First-principles data

1. tetragonal Y3Pd2Zn [P4/mmm, #123]: HISS density of states within about 0.4 eV of the Fermi level 0.532 states/eV per atom
2. Cu6InO8 [Fm-3m], C substituting for O, 3.12% C: DFT (r2SCAN) density of states within about 0.4 eV of the Fermi level 0.412 states/eV per atom
3. trigonal MoN [P3m1, #156], Ir atom occupying a Mo lattice site (IrMo), 1 in every 18 substituted: SG4 density of states within about 0.4 eV of the Fermi level 0.499 states/eV per atom
4. rhombohedral Cu4Zn3 [R-3, #148], Al atom occupying a Zn lattice site (AlZn), 1 in every 12 substituted: WC density of states within about 0.4 eV of the Fermi level 0.261 states/eV per atom